First-principles data

r²SCAN predicts that CdZn2In2O6 (space group R3m) (+1.5% biaxial strain in the (11-20) plane) has an average volume per atom of 13.6 Å³/atom.
GGA-PBEsol predicts that ordered BaHf₀.₅Ti₀.₅RhSb₂ (space group C222, orthorhombic) has a lowest zone-centre optic mode frequency (negative when imaginary) of 39.62 cm-1.